Calculated properties

o-HfO2 [Pca2_1, No. 29], La replacing Hf adjacent to Ta replacing Hf (La_{Hf}–Ta_{Hf}), charge -3, spin 1/2, about C1 symmetry, nucleus: Hf with 7 O at 2.07 to 2.50 Å, 3.05 Å from the atom with the most spin by DD-PBE0 on HSE06 geometries (remark: hardly checked against measurements for such a metal; the electron may be partly the host's own; the isotropic part lacks core polarization) → isotropic hyperfine coupling constant of ¹⁷⁷Hf 31.5 MHz, dipolar ¹⁷⁷Hf hyperfine coupling constant T (A∥ = a_iso + 2T) 4.44 MHz
HfZrO4 [Pc], La on Zr's site next to Sr on Hf's site, polar orthorhombic phase, Hf and Zr in alternate (001) planes, charge 0, spin 1/2, about C1 symmetry, nucleus: Hf with 7 O at 2.06 to 2.23 Å, 3.19 Å from the atom with the most spin by DFT-HSE06 (remark: the defect's images may have set the spin's place; the isotropic part lacks core polarization) → isotropic hyperfine coupling constant of ¹⁷⁷Hf -9.79 MHz, dipolar ¹⁷⁷Hf hyperfine coupling constant T (A∥ = a_iso + 2T) -0.41 MHz